Simulation summary

MgIrNiGa (F-43m) was studied in vdW-DF-C09, where its formation energy equals -0.38 eV per atom.
Ca2RhAlO6 (C2/m) was studied in vdW-DF2 (remark: doubtful: it includes the strain energy of another functional's geometry), where its formation energy equals -2.54 eV per atom.
Ti₂V₂C₃ (R3m, No. 160) ((0001) plane strained biaxially by +2%) was studied in MN15-L, where its density of states within about 0.2 eV of the Fermi level equals 0.397 states/eV per atom.
Ti₂W₅ (C2/m, No. 12) was studied in HSEsol+SOC, where its density of states within about 0.2 eV of the Fermi level equals 0.663 states/eV per atom.
GeF₄ (C2/c, No. 15) was studied in DFT (r2SCAN), where its electron effective mass equals 0.70 electron masses.
Within DFT (r2SCAN), Ta₂NbGe₃C₆ (P3m1, No. 156) is found to have a density of 7.839 g/cm³, a mean distance to the nearest neighbour of 2.025 Å, a lattice constant a of 3.291 Å, a lattice constant c of 16.82 Å and a mean distance from the Nb site to its 4 nearest neighbours of 2.079 Å.
Within MACE-MPA-0 (machine-learned potential), NbWAu8 (P4/m) (remark: without LO-TO splitting) is found to have a highest zone-center phonon of 149 cm⁻¹.
C₃H₆N₈ (P-1, No. 2) ((001) plane strained biaxially by +2%) was studied in HISS, where its calculated band gap equals 5.95 eV.